Computed values

* Heusler Au<sub>2</sub>MnAl: r2SCAN meta-GGA unscreened plasma energy of free electrons 7.72 eV, plasmonic quality −ε1/ε2 at 633 nm 0.72, sunlight absorbed by an opaque piece 29 %, daylight through a 10 nm film 37 %, mean interband ε2 from 800 to 2500 nm 19
* orthorhombic Cu<sub>4</sub>In in Imma: r2SCAN meta-GGA unscreened plasma energy of free electrons 7.53 eV, least unscreened plasma energy over polarisations 6.66 eV, lowest plasmon 12.71 eV, plasmonic quality −ε1/ε2 at 633 nm 1.5, sunlight absorbed by an opaque piece 23 %, daylight through a 10 nm film 39 %
* hexagonal EuNi<sub>4</sub>B in P6/mmm: r2SCAN meta-GGA unscreened plasma energy of free electrons 2.81 eV, least unscreened plasma energy over polarisations 2.30 eV, plasmonic quality −ε1/ε2 at 633 nm 0.05, sunlight absorbed by an opaque piece 40 %, daylight through a 10 nm film 21 %, width of hyperbolic range 0.00 eV
* tetragonal Zr<sub>2</sub>Ni<sub>9</sub>Zn in P4/mmm: r2SCAN meta-GGA unscreened plasma energy of free electrons 2.77 eV, least unscreened plasma energy over polarisations 2.43 eV, lowest plasmon 15.09 eV, plasmonic quality −ε1/ε2 at 633 nm 0.16, sunlight absorbed by an opaque piece 38 %, daylight through a 10 nm film 14 %
* Ti8CN4 in P-4m2: r2SCAN meta-GGA unscreened plasma energy of free electrons 2.80 eV, least unscreened plasma energy over polarisations 2.67 eV, lowest plasmon 15.29 eV, plasmonic quality −ε1/ε2 at 633 nm 0.12, sunlight absorbed by an opaque piece 43 %, daylight through a 10 nm film 27 %
* orthorhombic Ta<sub>2</sub>Rh<sub>5</sub>Pt in Pbam: r2SCAN meta-GGA unscreened plasma energy of free electrons 4.89 eV, least unscreened plasma energy over polarisations 4.74 eV, lowest plasmon 9.91 eV, sunlight absorbed by an opaque piece 41 %, daylight through a 10 nm film 10 %, width of hyperbolic range 0.00 eV
* tetragonal Ta<sub>2</sub>RuB<sub>2</sub> in P4/mbm: r2SCAN meta-GGA unscreened plasma energy of free electrons 4.20 eV, least unscreened plasma energy over polarisations 3.86 eV, sunlight absorbed by an opaque piece 42 %, daylight through a 10 nm film 21 %, width of hyperbolic range 0.00 eV, mean interband ε2 from 800 to 2500 nm 40
* orthorhombic Mg<sub>8</sub>InAl<sub>2</sub> in Imm2: r2SCAN meta-GGA unscreened plasma energy of free electrons 5.79 eV, least unscreened plasma energy over polarisations 5.62 eV, lowest plasmon 11.81 eV, plasmonic quality −ε1/ε2 at 633 nm 1.0, sunlight absorbed by an opaque piece 21 %, daylight through a 10 nm film 13 %
* cubic CaYMgZn in F-43m: r2SCAN meta-GGA unscreened plasma energy of free electrons 4.38 eV, lowest plasmon 11.19 eV, plasmonic quality −ε1/ε2 at 633 nm 0.10, sunlight absorbed by an opaque piece 42 %, daylight through a 10 nm film 34 %, mean interband ε2 from 800 to 2500 nm 23
* cubic Pr<sub>3</sub>Ni<sub>6</sub>Si<sub>2</sub> in Im-3m: r2SCAN meta-GGA unscreened plasma energy of free electrons 1.50 eV, lowest plasmon 14.58 eV, plasmonic quality −ε1/ε2 at 633 nm 0.56, sunlight absorbed by an opaque piece 39 %, daylight through a 10 nm film 27 %, mean interband ε2 from 800 to 2500 nm 47
* tetragonal Gd<sub>2</sub>Sc<sub>2</sub>Ge<sub>2</sub>O in I4/mmm: r2SCAN meta-GGA unscreened plasma energy of free electrons 2.28 eV, least unscreened plasma energy over polarisations 1.83 eV, lowest plasmon 14.72 eV, sunlight absorbed by an opaque piece 56 %, daylight through a 10 nm film 32 %, width of hyperbolic range 0.00 eV
* orthorhombic Mg<sub>6</sub>ZnBi in Amm2: r2SCAN meta-GGA unscreened plasma energy of free electrons 4.99 eV, least unscreened plasma energy over polarisations 4.26 eV, lowest plasmon 11.44 eV, plasmonic quality −ε1/ε2 at 633 nm 0.85, sunlight absorbed by an opaque piece 20 %, daylight through a 10 nm film 14 %
* Ti5O in C2/c: r2SCAN meta-GGA unscreened plasma energy of free electrons 2.03 eV, least unscreened plasma energy over polarisations 1.58 eV, lowest plasmon 9.14 eV, sunlight absorbed by an opaque piece 43 %, daylight through a 10 nm film 18 %, width of hyperbolic range 0.00 eV
* orthorhombic In<sub>4</sub>GaBi<sub>2</sub> in Cmmm: r²SCAN+rVV10 unscreened plasma energy of free electrons 7.22 eV, least unscreened plasma energy over polarisations 6.55 eV, lowest plasmon 11.48 eV, plasmonic quality −ε1/ε2 at 633 nm 1.2, sunlight absorbed by an opaque piece 19 %, daylight through a 10 nm film 17 %
* monoclinic Mg<sub>2</sub>NiGe<sub>2</sub> in C2/m: r2SCAN meta-GGA unscreened plasma energy of free electrons 4.77 eV, least unscreened plasma energy over polarisations 3.68 eV, lowest plasmon 15.78 eV, sunlight absorbed by an opaque piece 44 %, daylight through a 10 nm film 23 %, width of hyperbolic range 0.00 eV
* tetragonal MgTiPt<sub>14</sub> in P4/mmm: r2SCAN meta-GGA unscreened plasma energy of free electrons 4.58 eV, least unscreened plasma energy over polarisations 4.04 eV, plasmonic quality −ε1/ε2 at 633 nm 0.51, sunlight absorbed by an opaque piece 27 %, daylight through a 10 nm film 13 %, width of hyperbolic range 0.00 eV
* tetragonal PuRh<sub>2</sub>Au in P4/mmm: r2SCAN meta-GGA unscreened plasma energy of free electrons 4.73 eV, least unscreened plasma energy over polarisations 4.41 eV, lowest plasmon 13.06 eV, sunlight absorbed by an opaque piece 47 %, daylight through a 10 nm film 19 %, width of hyperbolic range 0.00 eV
* monoclinic Sc<sub>3</sub>Hf<sub>2</sub>N<sub>4</sub> in C2/m: r2SCAN meta-GGA unscreened plasma energy of free electrons 2.99 eV, least unscreened plasma energy over polarisations 2.66 eV, lowest plasmon 13.63 eV, sunlight absorbed by an opaque piece 51 %, daylight through a 10 nm film 32 %, width of hyperbolic range 0.00 eV
* monoclinic Mg<sub>2</sub>Pt<sub>3</sub>Zn<sub>4</sub> in C2/m: r2SCAN meta-GGA unscreened plasma energy of free electrons 6.25 eV, least unscreened plasma energy over polarisations 5.94 eV, lowest plasmon 15.26 eV, plasmonic quality −ε1/ε2 at 633 nm 0.45, sunlight absorbed by an opaque piece 33 %, daylight through a 10 nm film 30 %
* orthorhombic Pd<sub>6</sub>Cu<sub>5</sub>Ga in Cmmm: r2SCAN meta-GGA unscreened plasma energy of free electrons 5.46 eV, least unscreened plasma energy over polarisations 5.38 eV, plasmonic quality −ε1/ε2 at 633 nm 0.50, sunlight absorbed by an opaque piece 36 %, daylight through a 10 nm film 26 %, width of hyperbolic range 0.00 eV
* monoclinic CaCuGa in C2/m: r2SCAN meta-GGA unscreened plasma energy of free electrons 4.28 eV, least unscreened plasma energy over polarisations 3.51 eV, lowest plasmon 12.60 eV, plasmonic quality −ε1/ε2 at 633 nm 0.27, sunlight absorbed by an opaque piece 37 %, daylight through a 10 nm film 27 %
* cubic Sc<sub>2</sub>CuAl in Fm-3m: r2SCAN meta-GGA unscreened plasma energy of free electrons 3.67 eV, lowest plasmon 13.76 eV, sunlight absorbed by an opaque piece 49 %, daylight through a 10 nm film 31 %, mean interband ε2 from 800 to 2500 nm 16
* orthorhombic Li<sub>2</sub>Au in Pnma: r2SCAN meta-GGA unscreened plasma energy of free electrons 5.06 eV, least unscreened plasma energy over polarisations 4.46 eV, lowest plasmon 8.15 eV, plasmonic quality −ε1/ε2 at 633 nm 1.4, sunlight absorbed by an opaque piece 28 %, daylight through a 10 nm film 43 %
* orthorhombic Sc<sub>3</sub>Te<sub>4</sub> in Pbam: r²SCAN+rVV10 unscreened plasma energy of free electrons 2.09 eV, least unscreened plasma energy over polarisations 1.69 eV, lowest plasmon 16.69 eV, sunlight absorbed by an opaque piece 67 %, daylight through a 10 nm film 40 %, width of hyperbolic range 0.12 eV
* La4Pd5Au2 in P2/m: r2SCAN meta-GGA unscreened plasma energy of free electrons 2.83 eV, least unscreened plasma energy over polarisations 2.41 eV, lowest plasmon 11.04 eV, sunlight absorbed by an opaque piece 49 %, daylight through a 10 nm film 36 %, width of hyperbolic range 0.00 eV
* monoclinic TaRh<sub>2</sub>Te<sub>6</sub> in C2/m: r²SCAN+rVV10 unscreened plasma energy of free electrons 3.00 eV, least unscreened plasma energy over polarisations 2.37 eV, lowest plasmon 18.65 eV, sunlight absorbed by an opaque piece 48 %, daylight through a 10 nm film 27 %, width of hyperbolic range 0.00 eV
* orthorhombic CaPt<sub>5</sub>Ge<sub>2</sub> in Immm: r2SCAN meta-GGA unscreened plasma energy of free electrons 3.88 eV, least unscreened plasma energy over polarisations 3.17 eV, lowest plasmon 14.87 eV, plasmonic quality −ε1/ε2 at 633 nm 0.01, sunlight absorbed by an opaque piece 42 %, daylight through a 10 nm film 21 %
* orthorhombic Ir<sub>2</sub>In<sub>2</sub>Ga in Ibam: r2SCAN meta-GGA unscreened plasma energy of free electrons 3.84 eV, least unscreened plasma energy over polarisations 2.92 eV, lowest plasmon 14.54 eV, sunlight absorbed by an opaque piece 48 %, daylight through a 10 nm film 32 %, width of hyperbolic range 0.00 eV
* orthorhombic AgAu<sub>2</sub> in Cmcm: r2SCAN meta-GGA unscreened plasma energy of free electrons 8.26 eV, least unscreened plasma energy over polarisations 7.91 eV, plasmonic quality −ε1/ε2 at 633 nm 6.5, sunlight absorbed by an opaque piece 18 %, daylight through a 10 nm film 65 %, width of hyperbolic range 0.00 eV
* Mg6Ag5Bi in Immm: r2SCAN meta-GGA unscreened plasma energy of free electrons 5.59 eV, least unscreened plasma energy over polarisations 5.16 eV, lowest plasmon 9.99 eV, plasmonic quality −ε1/ε2 at 633 nm 1.1, sunlight absorbed by an opaque piece 22 %, daylight through a 10 nm film 22 %
* TaMo2B4 in Immm: r2SCAN meta-GGA unscreened plasma energy of free electrons 6.11 eV, least unscreened plasma energy over polarisations 5.54 eV, plasmonic quality −ε1/ε2 at 633 nm 0.70, sunlight absorbed by an opaque piece 32 %, daylight through a 10 nm film 22 %, width of hyperbolic range 0.00 eV
* orthorhombic CaIn<sub>6</sub>Bi in Cmmm: r2SCAN meta-GGA unscreened plasma energy of free electrons 6.02 eV, least unscreened plasma energy over polarisations 5.77 eV, lowest plasmon 11.30 eV, plasmonic quality −ε1/ε2 at 633 nm 1.4, sunlight absorbed by an opaque piece 18 %, daylight through a 10 nm film 17 %